Computed values

- ordered Hf0.5Zr0.5O2 (Pc), point defect V_Zr, μ_tot(q = -3) = 1 μB, μ_tot(q = -4) = 0 μB, q = -4 in a metastable atomic configuration: DFT (r2SCAN) (remark: one charge is never the lowest (negative U); the host also self-traps holes; such barriers missed their lab check, and real ones can be far lower) Marcus capture barrier (hole capture at charge -4) 0.00 eV
- monoclinic hafnium oxide (P21/c), point defect Te_O, O site in a shell of 4 Hf, mean radius 2.20 Å, charge states +4 and +3 with net moments of 0 μB and 1 μB respectively: hybrid DFT (HSE06) (remark: it has rearranged away from the named sites; one charge is never the lowest (negative U); an unsure charge correction; such barriers missed their lab check, and real ones can be far lower) Marcus capture barrier (electron capture at charge +4) 0.28 eV